r2SCAN run on Y2IrSi [Amm2] finished: a-axis length = 3.937 Å, unit-cell edge length b = 4.200 Å, lattice parameter c = 10.64 Å, theoretical density = 7.517 g/cm^3, average nearest-neighbor distance ⟨dNN⟩ = 2.722 Å
r2SCAN+D3(BJ) run on Sn2TiS3Se3 [P3m1] finished: a-axis length = 3.663 Å, lattice parameter c = 18.07 Å, theoretical density = 4.890 g/cm^3, average nearest-neighbor distance ⟨dNN⟩ = 2.571 Å
r2SCAN run on KCdSbCl6 [P312], -2% (0001) biaxial strain finished: a-axis length = 6.747 Å, lattice parameter c = 7.020 Å, theoretical density = 2.916 g/cm^3, average nearest-neighbor distance ⟨dNN⟩ = 2.692 Å, d_min(Cl–first shell) = 2.632 Å, longest Cl–neighbour distance in the first coordination sphere = 2.664 Å
r2SCAN run on Sn2Ge3S2Se3 [R3m], -2.25% uniaxial strain along [0001] finished: a-axis length = 3.971 Å, lattice parameter c = 53.27 Å, theoretical density = 5.180 g/cm^3, average nearest-neighbor distance ⟨dNN⟩ = 2.670 Å, d_min(Sn–first shell) = 2.692 Å, longest Sn–neighbour distance in the first coordination sphere = 3.324 Å